Simulation summary

HSE06 on r²SCAN geometries gives Cl_C at the C core of the basal-plane 30° Shockley partial dislocation in SiC (space group P6_3mc) (4H polytype, Burgers vector 1/3⟨1-100⟩, line along ⟨11-20⟩, glide plane (0001), core structure: glide set, with its core atoms paired along the line, one defect per 12.3 Å of line) (remark: not checked against measurements) an equilibrium charge state q at the dislocation core for EF = E_VBM + Eg/2 of 1 e, a stable q (bulk site, EF − EV = Eg/2) of 3 e, a (+2/+1) transition level above the bulk valence band maximum for the defect at the dislocation core of 0.96 eV, a (+3/+2) transition level above the bulk valence band maximum for the defect in bulk material of 1.85 eV, a (+2/+1) transition level above the bulk valence band maximum for the defect in bulk material of 2.23 eV and a (+1/0) transition level above the bulk valence band maximum for the defect in bulk material of 2.52 eV.
r2SCAN meta-GGA gives the complex formed by lithium replacing zinc and aluminum replacing zinc (LiZn–AlZn) in ZnO (charge 0, Cs symmetry, local vibrational mode: the 5th highest of 10, in a phonon gap) a mode kinetic energy fraction on the defect Li of 0.56, a fraction of the mode's kinetic energy on an O atom 1.96 Å from the defect's Li (larger fraction of 2 such atoms) of 0.11, a kinetic energy distribution (KED) fraction for the more weakly contributing of 2 O atoms located 1.96 Å from the defect Li of 0.05, a squared amplitude of the normalised mass-weighted eigenvector on one O atom at a distance of 1.80 Å from the defect Al of 0.03 and a polar angle θ of the displacement relative to c (defect Li) of 9 deg.
r²SCAN+rVV10 gives the band of the less bonded N-H stretch of hydrogen-bonded NH2 bonded to Hf and Si (one mode per cell) at the reacting site before the step N-HfCl3* + NH3 → N-HfCl2(NH2)* + HCl (earlier: HfCl4 binds at N-H and loses Cl as HCl) on β-Si3N4(0001) with 6.0 NH2 and 6.0 NH per nm² (1.5 nm² cell) (remark: such values missed their lab check in r2SCAN+rVV10) a harmonic vibrational wavenumber ν̃ of 3473 cm^-1 and a harmonic wavenumber ν̃ of the deuterated analogue (D instead of H) of 2543 cm^-1.
DFT (PBEsol) gives the band of the antisymmetric C-H stretch of CH3 bonded to Si (the lower in wavenumber of 2 such; one mode per cell) at the reacting site after the step O-H* + O-SiMe2(NMe2)* → (O)2SiMe2* + HNMe2 (earlier: SiMe2(NMe2)2 binds at O-H and loses NMe2 as HNMe2) on a-InGaZnO4 terminated by OH at an areal density of 6.9 nm⁻² (computational cell 1.2 nm² in area) (remark: such values missed their lab check in r2SCAN+rVV10; one small patch, and a learned potential made the glass; the product may have lower forms) a harmonic vibrational wavenumber ν̃ of 3004 cm^-1.
rev-vdW-DF2 gives HI adsorbed on Si-terminated NiSi2(111) precovered with 6.9 I per nm² (1.15 nm² cell) (remark: this method missed its lab check on clean surfaces; an adsorbed state may be short-lived) an energy of adsorption (negative = exothermic) of -0.32 eV.
r²SCAN+rVV10 predicts that WCl5 adsorbed on α-cristobalite SiO2(101) with 4.9 Si-CH3 per nm² (coverage 0.61 per nm², intact) (remark: at best metastable, as a reacted form is lower in r2SCAN+rVV10) has a net Bader charge of the adsorbate of -0.01 e, an adsorption-induced vacuum level shift of 0.23 eV and a size of the Hirshfeld-partitioned spin moment on the adsorbed species of 1.00 μB.
r²SCAN with semicore states predicts that an O atom (bonded to 2 In and 2 Zn at 2.01 to 2.38 Å) in amorphous ternary oxide containing indium and zinc in a mole ratio of 2 to 1 (quenched, defect-free, sample ID 7) (remark: such values missed their lab check; a learned potential made the glass) has a ¹⁷O C_Q of 3.16 MHz.
HSE06 hybrid DFT gives interstitial H near the Al2O3/Ge(001) interface (Al2O3 on the lower Ge(001) face, interface 2, 6.8 Å into the Ge, bonded to 2 Ge for q = +1, to 1 Ge for q = -1) (remark: one site in one model; this method missed its lab check) a Fermi energy relative to the Ge VBM at which charge states +1 and -1 are equally stable of 0.35 eV, a distance of the (+1/-1) trap level below EC of Ge of 0.31 eV, a thermodynamic transition level ε(+1/-1) relative to the valence band maximum of amorphous Al2O3 of 2.60 eV and a (+1/-1) charge transition level below the CBM of amorphous Al2O3 of 2.83 eV.
HSE06 hybrid DFT gives the complex formed by scandium replacing magnesium and boron replacing magnesium (ScMg–BMg) in MgO (most favourable atomic arrangement for each defect charge) (remark: the supercell may bias an open shell's anisotropy; not checked against measurements) a shift of the defect formation energy on -1.5% hydrostatic volume change, q = +1, Fermi level pinned at the valence band maximum of 90 meV, a shift of the defect formation energy on +1.5% hydrostatic volume change, q = +1, Fermi level pinned at the valence band maximum of -90 meV, a strain-induced change in formation energy of the defect in charge state +1 with the Fermi level at the valence band maximum, most favourable orientation, (001) biaxial strain of -2% of 179 meV, a strain-induced change in formation energy of the defect in charge state +1 with the Fermi level at the valence band maximum, most favourable orientation, (001) biaxial strain of +2% of -158 meV, a change in defect formation energy at -1% strain under uniaxial stress along [110] for charge state +1, most favorable orientation, Fermi level at the VBM of 38 meV and a change in defect formation energy at +1% strain under uniaxial stress along [110] for charge state +1, most favorable orientation, Fermi level at the VBM of -30 meV.
r²SCAN with semicore states predicts that an In atom (bonded to 6 O at 2.09 to 2.35 Å) in amorphous phase of In-Ga-Zn-O with 2:1:3 cation stoichiometry (quenched, defect-free, sample ID 7) (remark: such values missed their lab check, which had only other elements; a learned potential made the glass) has a ¹¹⁵In NQCC (C_Q) of 174 MHz.
r²SCAN on HSE06 geometries predicts that the complex formed by an interstitial hydrogen atom and germanium replacing aluminum (H_i–Ge_Al) in AlN (charge +1, spin 1/2, about Cs symmetry, nucleus: Al with 4 N at 1.88 to 1.96 Å and 1 H at 1.99 Å, 1.99 Å from the atom with the most spin, mean of 2 alike) (remark: this charge is never the stable one; the isotropic part lacks core polarization) has a ²⁷Al isotropic hyperfine coupling constant of -10.7 MHz and a ²⁷Al dipolar hyperfine coupling b (A∥ = a_iso + 2b) of 1.05 MHz.
HSE06 hybrid DFT gives an O vacancy near the interface of ZrO2/SiO2 on the Si(001) substrate (0.8 Å into the amorphous SiO2 from interface 3, the second interface of SiO2 with ZrO2, at a site bonded to 1 Si + 2 Zr, Fermi level at the VBM of Si, against O2 molecules) (remark: one site in one model; not checked against measurements) a formation energy of the +1 charge state of 5.64 eV and a formation energy of the -1 charge state of 7.33 eV.
PBEsol ΔSCF on r²SCAN geometries predicts that a Mo atom (bonded to 1 Si at 2.50 Å and 12 Mo at 2.68 to 3.14 Å; bonded to the added Si; 2.3 Å into the electrode from the electrode's outer plane) at Si on Mo's site (0.3 Å into the electrode from the electrode's outer plane) in a stack of amorphous Al2O3 sandwiched between Mo(110) electrodes with 6.2 additional O atoms/nm² (remark: atoms' shifts narrowly missed their lab check; one small model of the interface; the stack has a lower, rebuilt form) has a Mo 3d binding energy shift with respect to the same atom without the defect of -0.18 eV, an initial-state term of ΔEB(Mo 3d) relative to the same atom in the defect-free model of -0.21 eV and a final-state contribution to the Mo 3d core-level shift relative to the same atom without the defect of 0.03 eV.
r²SCAN+rVV10 gives a shorted capacitor of wurtzite AlN (0001) between W(110) electrodes (8 cation planes thick, bcc W strained to fit the film, abrupt single-domain model, polarized from bottom to top, with one N vacancy in the layer of cation plane 7 from the bottom, one per 42 Å², neutral cell, planes counted from the interface that the polarization points away from) (remark: not checked against measurements) an energy shift of the bands in cation layer 7 upon defect formation (EF set to zero) of -1.16 eV and an energy shift of the bands in cation layer 8 upon defect formation (EF set to zero) of -0.30 eV.
r²SCAN molecular dynamics predicts that one impact of a neutral 25 eV Ar atom on Ge(100)-(2×1), with one Cl on each dimer atom (incident along the normal, on a line that passes 0.90 Å from Cl 2.0 Å above the top and 0.65 Å from Ge at the top, slab at 0 K, depths below the host's highest atom, negative above it) (remark: one trajectory, not a mean) has an instantaneous separation r between the projectile and its nearest neighbour at 37.5 fs of 2.58 Å, an instantaneous separation r between the projectile and its nearest neighbour at 48.2 fs of 2.89 Å, an instantaneous separation r between the projectile and its nearest neighbour at 70.5 fs of 2.45 Å, an instantaneous separation r between the projectile and its nearest neighbour at 116.8 fs of 2.68 Å, an instantaneous separation r between the projectile and its nearest neighbour at 137.2 fs of 2.67 Å and an instantaneous separation r between the projectile and its nearest neighbour at 179.8 fs of 3.72 Å.
HSE06 on r²SCAN+rVV10 geometries gives a free-standing (010) film of 6 cation layers cut from monoclinic (P21/c) ZrO2 (with 1 × (3 O replaced by 2 N) on each face per 27 Å² cell) (remark: not checked against measurements; the k-mesh can miss a band edge) an ionisation energy I (mean of top and bottom faces) of 6.02 eV and an Eea averaged over the two sides of 2.40 eV.
rev-vdW-DF2//r²SCAN+rVV10 gives the reaction AlCH3(g) → AlCH3* (adsorption of a growth species) on clean InN(0001)-(2×2) with In adatoms (slab model with a 1.30 nm² lateral cell) (remark: not checked against measurements; its electronic state is in doubt) an energy of the adsorbed system relative to the separated surface and adsorbate of -2.75 eV.
HSE06 hybrid DFT gives the complex formed by platinum on a lattice site and indium on a lattice site (PtSi–InSi) in Si (most favourable atomic arrangement for each defect charge) an algebraically smallest eigenvalue of Pij, the elastic dipole tensor, in the 0 charge state (positive if the crystal expands) of 2.0 eV, a P2 (q = 0), elastic dipole tensor eigenvalue with P1 ≤ P2 ≤ P3 (positive for expansion) of 4.2 eV and an elastic dipole tensor, max. principal value (q = 0, > 0 for expansion) of 12.6 eV.
r2SCAN meta-GGA gives P at a vacancy trap site in Pt (space group Fm-3m) (phosphorus with 8 Pt in its first coordination shell) (remark: not checked against measurements; run without spin, though r2SCAN would give the crystal moments) a binding energy of interstitial phosphorus to the vacancy excluding ZPE (positive for attraction) of 1.08 eV and an interstitial P–vacancy binding energy including zero-point energy (positive = attractive) of 1.12 eV.
PBEsol on HSE06 geometries predicts that the complex formed by phosphorus replacing silicon and lanthanum replacing hafnium (PSi–LaHf) in hafnon (HfSiO4) (charge +1, spin 1/2, about C2v symmetry, nucleus: Si with 4 O at 1.61 to 1.62 Å, 4.18 Å from the atom with the most spin, mean of 2 alike) (remark: not a gapped ground state in this method; the isotropic part lacks core polarization) has an isotropic hyperfine constant a(²⁹Si) of 3.72 MHz and an anisotropic ²⁹Si hyperfine constant b (A∥ = a + 2b) of -0.32 MHz.
r2SCAN meta-GGA gives an H atom (of a hydroxyl; nearest O at 0.993 and 1.77 Å; its O has Zn at 1.97 Å (which has 4 O), Zn at 2.07 Å (4 O), In at 2.34 Å (6 O)) at interstitial H (charge +1; as a hydroxyl; nearest metals Zn at 2.3 Å, Zn at 2.4 Å, Zn at 2.5 Å, Zn at 2.6 Å and In at 2.8 Å) in amorphous phase of In-Ga-Zn-O with 1:3:6 cation stoichiometry (remark: such values missed their lab check, which had only other elements; a learned potential made the glass; includes a lasting rearrangement of the glass) a ²H C_Q of 0.210 MHz and a quadrupole asymmetry parameter η of 0.02.
RPBE gives Mo grain boundary diffusion along the Σ9 (221)[1-10] symmetric tilt boundary in fcc Rh (remark: the same calculation in r2SCAN missed its lab check) an Ea along [1-10], with any defect formation energy included of 2.31 eV, an Ea along [11-4], with any defect formation energy included of 2.31 eV, an activation energy difference relative to bulk diffusion, along the easiest direction of -1.38 eV and a difference between grain-boundary and bulk activation energies plus segregation energy (lowest-barrier direction) of -1.53 eV.
DFT (PBEsol) predicts that substitutional Mg on the Hf site in the TiN(001)/m-HfO2(010)/TiN(001) MIM stack, O-rich by 7.5 per nm² (site in the monoclinic-phase HfO2 film with 7 O bonds, 3.1 Å from the electrode's outermost plane at interface 1, 9.4×10¹³ cm⁻²) (remark: one site in one model; includes a wider rearrangement of the stack; only its sign was checked against measurements) has a ΔΦe, positive for increasing effective work function of 0.28 eV.
HSE06 hybrid DFT gives the complex formed by tantalum replacing hafnium and aluminum replacing hafnium (TaHf–AlHf) in m-HfO2 (most favourable atomic arrangement for each defect charge) (remark: the pair may not be bound; the supercell may bias an open shell's anisotropy; not checked against measurements) a dE_f/dε_∥ ((001) biaxial strain, tension positive, charge state -2, EF = E_VBM) of 112 meV/% and a rate of change of formation energy with axial tensile strain, stress applied along [100] only, charge -2, electron chemical potential at the valence band maximum of -69 meV/%.